tetragonal (P42/nmc) HfO2 with Al on 6.25% of the cation sites and F on 3.12% of the anion sites, stress-free, one quasi-random Hf30Al2O62F2 cell; r2SCAN+rVV10; volume per cation site: 32.89 Å3
gas-phase reaction AlMe2Cl(CO) → AlMe2Cl + CO; PBE0-D3(BJ); reactant Al-C distance to the leaving group: 2.231 Å; Σ(Wiberg-Mayer bond orders) to the leaving ligand: 0.45; relaxed force constant of the bond that breaks: 42 N/m; Bader charge of the leaving ligand in the reactant: -0.04 e; ΔE_elec for dissociation into unrelaxed fragments: 50 kJ mol⁻¹
atomic H adsorbed on fluorinated rutile GeO2(110), with 5.6 terminal F and 5.6 bridging F per nm², coverage 0.93 per nm²; r2SCAN+rVV10 (remark: a self-trapped state could be lower; the gap nearly closes, so it's sensitive to the cell and method); Ec^nl contribution to E_ads: -0.01 eV; change in zero-point energy upon adsorption: 0.27 eV; highest harmonic ν̃ of the adsorbate: 2069 1/cm
bare Rh(111) surface, surface Rh atom (bonded to H and 9 Rh; level with the adsorbate-free surface's top heavy atom; one of 4 alike) beside reacted SiH2Cl2 (split into Cl2Si (on Rh) and 2 × H (on Rh)), coverage 1.01 per nm²; r2SCAN+rVV10 (remark: other products may be lower); Rh–H bond length: 1.88 Å; shortest Rh–Rh bond: 2.62 Å; length of the longest rhodium–rhodium bond: 2.74 Å